DFT results

* ordered Ge0.5Sn0.5Ta2C2 in No. 44: GGA-PBEsol ρ 10.02 g cm⁻³, mean NN distance 2.120 Å, a-axis lattice constant 3.349 Å, lattice parameter b 3.406 Å, c-axis length 27.99 Å, mean distance between the Ta site and its first-shell neighbors 2.059 Å
* Ge1 O4 Ti1 in No. 65, ε_biax = -0.8% in the (001) plane: optB88-vdW theoretical minimum direct band gap 1.147 eV